First-principles data

HSE06 on r2SCAN geometries predicts that an O atom (bonded to 1 Ga and 2 Zn at 1.82 to 1.94 Å) in low-density amorphous InGaZnO4 (4.75 g/cm³) (quenched, defect-free, sample ID 8) (remark: such values missed their lab check; a learned potential made the glass) has an electric quadrupole coupling constant C_Q of the O-17 nucleus of 3.87 MHz.
DFT (r2SCAN) gives Zn at the coincidence interface between Ru(0001) and β-Si3N4(0001) (substituting at the most open Ru lattice site, areal density one solute per 1.58 nm², 25:3 cell matching, rotation angle 30°, Si3N4 in-plane strains of 2.6% and 2.6%) (remark: not checked against measurements; an idealized interface, with no sites tried inside the Si3N4) an energy of the segregated solute minus that of the solute on a substitutional site in bulk Ru of -1.09 eV.
r2SCAN+rVV10 predicts that Hf(NEt2)4 adsorbed on amorphous SiO2 with 4.1 Si-CH3 per nm² (coverage 0.34 × 10¹⁴ cm⁻², molecular state) (remark: one small patch, and a learned potential made the glass) has a surface deformation energy of 0.03 eV, an adsorbate preparation energy of 0.18 eV, an interaction term of the adsorption energy, with adsorbate and surface in their deformed geometries of -1.03 eV and a nonlocal dispersion component of E_ads of -0.80 eV.
B3LYP-D4/C-PCM predicts that the first transition state in the aqueous cleavage of the Si-N bond of Si(OSiH3)(NH2)2-NHSiH3 (a cluster model of silicon oxynitride) by water (3 further explicit waters, in pure water, associative path; at this point: Si-O forms) has a Si–N_LG distance (LG: leaving group) of 1.696 Å, a magnitude of the imaginary frequency ν‡ of 67 1/cm, a forming Si–O bond distance of 2.924 Å and an angle θ between the incipient bond and the bond to the leaving group (LG) of 73 °.
r2SCAN on PBEsol geometries gives randomly located nickel vacancy defects (V_Ni) in intermetallic Al3Ni in Pnma (6.2 defects per 100 lattice sites, i.e. 25% of the Ni sublattice) a Fermi-level DOS per atom of 0.29 states/(eV atom).
DFT (r2SCAN) gives the bound F–vacancy pair, with the vacancy on the Ti site, in titanium aluminide in P4/mmm (F with 4 Ti neighbors, one Al vacates its site to form the antisite Al_Ti) (remark: run without spin, though r2SCAN would give the crystal moments) a q_Bader(F) of -0.87 e and a QTAIM atomic basin volume of F of 10.5 Å3.
RPBE//rev-vdW-DF2 predicts that the reaction NH3* → NH2* + H* on Si-terminated IrSi(011) (axes b < a < c) (remark: not checked against measurements) has a reaction energy at infinite separation of the adsorbed species of 0.01 eV.
PBEsol on rescaled r2SCAN geometries gives an isolated [100] wire in vacuum, 0.46 nm in diameter, of dimolybdenum nitride in I41/amd (6 atoms/cell, cell formula Mo4N2, 300 K, I ∥ wire axis) (remark: not checked against measurements; run without spin, though it may be magnetic) a ballistic Landauer conductance of 2.21 G₀, a ballistic conductance per unit area of 1.03 ×10¹⁵ S/m², an area-normalized ballistic conductance relative to bulk of 1.08 and a σ/σ_bulk (same constant τ) of 1.11.
transition-state theory on r2SCAN+rVV10 gives the reaction MoCl5 → MoCl4* + Cl* at a full inhibitor layer of butylphosphonic acid (bound by BuPO3H2 → PC4H10O3* + ½ H2; 5.4 per nm²), less one molecule per cell, on clean Cu(111) (1.48 nm² periodic slab, gas held at 10 Pa) (remark: not checked against measurements; each molecule is taken to wait as the bound ion; from a constrained structure, not a true saddle; the adsorbed precursor is ionized, so this holds only at about one per cell; the inhibitors move aside, over an unknown barrier; the reference layer relaxed to a lower form; the top may be a constrained point on the way into the layer; with estimated vibrations) an Arrhenius activation energy of the reaction from the adsorbed state at 400 °C of 1.33 eV, a log10 of the attempt frequency for reaction from the adsorbed state in s⁻¹ at 400 °C of 13.1, a lg(k/s⁻¹) for the reaction starting from the adsorbed state, 400 °C of 3.2 and a log10 of the forward rate per site in s⁻¹ at 400 °C, ignoring the reverse reaction of 0.0.
r2SCAN+rVV10 gives the band of the scissor of NH2 bonded to Al (2 modes per cell) at the reacting site after the step N-H* + Hf(NMe2)4 → N-Hf(NMe2)3* + HNMe2 on AlN(10-10) with all Al on-top sites singly occupied by NH2 and all N on-top sites by H (slab model with a cell area of 0.9 nm²) (remark: not checked against measurements; noisy force constants; the product may have lower forms) an IR intensity per cell with the field normal to the surface of 17 km/mol.
transition-state theory on r2SCAN+rVV10 gives the reaction Hf(NMe2)4 → Hf(NMe2)3* + NMe2* (dissociative adsorption) on Ru(0001)-(2×2)-O surface (0.25 ML, hcp sites) (1.01 nm² simulation cell) (remark: this method missed its lab check on barriers; crowded by its periodic images) a log10 of the surface reaction rate constant in s⁻¹, starting from the adsorbed state, at 100 °C of 10.4, a log10 of the surface reaction rate constant in s⁻¹, starting from the adsorbed state, at 200 °C of 11.0, a log10 of the surface reaction rate constant in s⁻¹, starting from the adsorbed state, at 300 °C of 11.3 and a log10 of the surface reaction rate constant in s⁻¹, starting from the adsorbed state, at 400 °C of 11.6.
RPBE//r2SCAN+rVV10 gives the removal of one surface atom as TaCl5(g) on initially bare cubic TaN(100), after adsorbing 20.8 Cl per nm² (0.77 nm² cell) (remark: not checked against measurements; a rebuilt layer, which a real surface needn't reach; an upper bound; r2SCAN+rVV10's magnetism here may be an artefact; the slab may be too thin; the starting surface has a lower form) a ΔE_removal at the most favorable site found, with any ligands drawn from the surface of -1.25 eV.
DFT (PBEsol) gives interstitial sodium diffusion in zinc(II) oxide (path: the lowest for long-range travel within one plane, charge +1) (remark: a rival form or path lies close; not checked against measurements) a ΔVm (> 0 if the migration barrier rises under compression) of 5.1 Å3, a slope of migration energy vs. tensile biaxial strain in the (001) plane of 76 meV/%, a minimum strain derivative of the migration barrier over orientations, uniaxial stress along [100] (tensile strain positive) of 20 meV/% and an upper limit over orientations of the slope of hopping barrier versus tensile strain, uniaxial loading along [100] of 20 meV/%.
ωB97X-D3(BJ) predicts that gaseous Te(NH2) (name: amidotellurium) has a Te–N distance of 1.966 Å.
r2SCAN+rVV10 gives single Sb adatom on a defect-free, free-standing h-BN monolayer (at its landing site) (remark: this method missed its lab check) a distance from the sheet's mid-plane of 3.50 Å.
DFT (r2SCAN) gives the F_i defect in rhombohedral BTO in R3m (remark: the guest may have taken a host atom's site) a Bader charge of the F atom in charge state +2 of -0.81 e.
ωB97X-D3(BJ) gives gaseous IrCl(NH2) (name: amidochloroiridium) (remark: a ground state's spin is unsure) an Ir–Cl distance of 2.209 Å, an Ir–N distance of 1.849 Å and a Cl–Ir–N valence angle of 152 °.
DFT (r2SCAN) predicts that substitutional Ga on the Ta site in amorphous Ta4N5 (mean of the per-site values) (remark: not checked against measurements; a learned potential made the glass) has a substitutional formation energy referenced to bulk Ga and bulk Ta of 1.85 eV.
r2SCAN + Kubo-Greenwood on PBEsol geometries gives randomly placed interstitial H atoms in RhAl in Pm-3m (2.8 per 100 lattice sites, atoms at rest, averaged over directions) (remark: not checked against measurements) a ρ0 of 15.1 uOhm cm and a residual resistivity per unit defect concentration of 5.3 μΩ cm per % of sites.
rev-vdW-DF2//r2SCAN+rVV10 predicts that the removal of one surface atom as WCl4(g) on Cl/W(110) with 4.7 Cl atoms nm⁻² adsorbed on the originally clean surface (in-plane supercell area: 0.85 nm2) (remark: not checked against measurements; an upper bound) has a ΔE_removal at the most favorable site found, with any ligands drawn from the surface of 9.87 eV.
DFT (PBEsol) predicts that (Al + Ta)-doped rutile TiO2 (8-f.u. cell, Ti sites substituted with 1 Al and 1 Ta) (lowest-energy configuration found, (110) film coherently strained to IrO2, space group Cm, ideal rutile axes with a ≤ b, single domain at 0 K and constant strain) (remark: the same calculation in r2SCAN+rVV10 missed its lab check; for one orientation of the dopants; the cell is polar, so this may be a frozen ferroelectric's response; undoped rutile TiO2 comes out much too soft) has an average static dielectric constant of 190, an out-of-plane ε(0) of 87.6, a static dielectric constant ε0 in the a direction of 194, a b-axis static dielectric constant of 194 and a static permittivity εc of 184.
r2SCAN+rVV10 predicts that the etch step (*Si)SiF3 + F(g) → *Si• + SiF4(g) (F• breaking the last Si-Si back bond; once the site has reacted with 2 F2) on Si(100)-(2×1):F with one F on each dimer atom (in-plane supercell area: 1.18 nm2) (remark: not checked against measurements; its electronic state is in doubt) has a reaction energy to the adsorbed products, referenced to the separated reactants, excluding desorption of -4.80 eV and a desorption energy of the volatile product of 0.48 eV.
r2SCAN on r2SCAN+rVV10 geometries gives a C atom (bonded to 3 H and C; one of 10 alike) of gaseous bis(pentamethylcyclopentadienyl)strontium (Sr(C5Me5)2) (isolated, in vacuum) a ground-state q_Bader(C) of -0.01 e, a Bader charge of C with the core hole (hole charge included) of -1.12 e and a highest minus lowest initial-state C 1s core-level shift (CLS) among like atoms of 0.24 eV.
r2SCAN+rVV10 gives Mo_5 on TiN(111) with the next N plane completely substituted by NH groups (no chemical reaction with the support) (remark: this method missed its lab check; rests on an intact structure that is metastable against reacting with the surface; an idealized termination) an energy of the heaped or upright form less the flat-lying form of -3.57 eV.
RPBE predicts that a periodically ordered alloy containing 1 P_As per 4 As lattice sites in gallium(III) arsenide in F-43m (Ga4As3P (P-43m), uncharged cell, pure shear stress on (111) along [11-2], other stresses zero) has a τ_true at shear strain γ = 21% of 4.94 GPa, a τ_true at shear strain γ = 24.5% of 5.29 GPa, a τ_true at shear strain γ = 28% of 5.52 GPa, a τ_true at shear strain γ = 31.5% of 5.62 GPa, a τ_true at shear strain γ = 35% of 5.56 GPa and a τ_true at shear strain γ = 38.5% of 5.44 GPa.
PBE0-D3(BJ)//ωB97X-D3(BJ) predicts that electron-attachment-induced dissociation of gaseous CoI into I⁻ and a neutral cobalt atom (remark: not checked against measurements) has a minimum energy thermochemically required for the reaction at 0 K of -0.19 eV.
LAK on r2SCAN geometries predicts that an O atom (bonded to 1 In, 1 Ga and 1 Zn; to 1 In, 1 Ga and 2 Zn without the defect; 2.60 Å from the defect) at interstitial H (charge -1; as a hydroxyl; nearest metals Zn at 2.2 Å, Zn at 2.4 Å, Zn at 2.4 Å, Ga at 2.6 Å and In at 2.9 Å) in amorphous indium gallium zinc oxide with an atomic ratio of In:Ga:Zn = 1:1:4 (remark: such values missed their lab check; a learned potential made the glass; it may ionize in a larger cell; metals trap two of the electrons, and in HSE06 such forms are almost never as stable as charge +1) has an electric quadrupole coupling constant C_Q of the O-17 nucleus of 4.12 MHz.
HSE06 on r2SCAN geometries predicts that an In atom (bonded to 6 O; to 5 O without the defect; 3.98 Å from the defect) at an O vacancy holding one H (charge -1; as H on metal; the missing O was bonded to 3 In; nearest metals In at 2.1 Å, In at 2.4 Å, In at 2.5 Å, In at 3.2 Å and In at 3.6 Å) in a-In2O3 (remark: such values missed their lab check, which had only other elements; a learned potential made the glass; it may ionize in a larger cell; metals trap two of the electrons, and in HSE06 such forms are almost never as stable as charge +1; includes a lasting rearrangement of the glass) has a quadrupole coupling constant C_Q of ¹¹⁵In of -315 MHz.
LDA on r2SCAN+rVV10 geometries gives a free-standing (101) slab of polar orthorhombic (Pca21) ZrO2 with 16 cation layers (uncapped clean surfaces, c-axis polar, sides named for the polarization inherited from the bulk on cutting) (remark: not checked against measurements) a parent bulk phase energy with the monoclinic (P21/c) bulk set to zero of 40.1 meV per cation.
rev-vdW-DF2 in Quantum ESPRESSO on VASP's geometries gives a bilayer of α-In2Se3 (fourfold side down) on α-In2Se3 (fourfold side up) in AcBbA BaAcB stacking (anion positions in capital letters, lowest atomic plane first) (remark: not checked against measurements) a potential step (top vacuum minus bottom vacuum) of 0.3 mV.
ωB97M-V/SMD//B3LYP-D4 predicts that the aqueous cleavage of the Si-O bond of Si(OSiH3)2(OH)-OSiH3 (a cluster model of SiO2) by water (helped by H2PO4⁻) (3 further explicit waters, etchant at 1 mol/L, associative path) (remark: this method missed its lab check) has a Gibbs free energy barrier at 25 °C (largest rise from the reactants or any preceding minimum) of 58.8 kJ mol⁻¹, a per-bond log10 TST rate (rate in s⁻¹) for 1 M etchant at T = 25 °C of 2.5 and a base-10 logarithm of the second-order rate constant per bond in L/(mol·s) from the Eyring equation at 25 °C and infinite dilution of 2.5.
hybrid DFT (HSE06) predicts that near-interfacial V_O defect with one N atom added, a-HfO2 on a-In2O3 (in the amorphous HfO2, 1.0 Å away from interface 1) (remark: one site in one model; a metastable level; includes a wider rearrangement of the stack; this method missed its lab check) has a (+4/+3) charge transition level above the a-In2O3 VBM of 1.76 eV and a (+3/+2) charge transition level above the a-In2O3 VBM of 1.63 eV.